Simulation summary

Task: estimate the M06-SX result for Mo2WSe6 [Cm] (at 1.5 GPa).
Answer: calculated VBM–CBM gap 1.53 eV

Q: What does DFT (r2SCAN) give for inverse Heusler Fe₂CoSi (+1.5% isotropic strain within the (001) plane)?
A: The lowest zone-center optical phonon frequency (negative if imaginary) is 260.8 cm^-1.

Q: What does LDA (VWN) give for Nb3Ga [Pmmn]?
A: The average DOS within approximately ±0.2 eV of the Fermi level is 0.840 states/eV per atom.

Task: estimate the DFT (r2SCAN) result for Cs₄TlI₄Cl [I4, No. 79] (-1.6% axial strain in the [100] direction).
Answer: strain energy 0.671 meV per atom and uniaxial stress (+ tensile, − compressive) -0.249 GPa